Computed values

crystal	system	method	fractional contribution of the defect's beryllium atom to the kinetic energy of the mode	kinetic energy distribution (KED) fraction for the most strongly contributing of 3 N atoms located 1.71 Å from the defect Be	KE(N)/KE(mode) for N at 1.71 Å from defect Be (2nd highest ratio of 3 such atoms)	fraction of the mode's kinetic energy on an N atom 1.71 Å from the defect's Be (3rd largest fraction among 3 such atoms)
α-GaN	Be dopant on a Ga site paired with a vacancy on the N sublattice, charge 0, C3v symmetry, local vibrational mode: the 2nd highest of 3, 2-fold degenerate, in a phonon gap	r²SCAN	0.23	0.18	0.18	0.17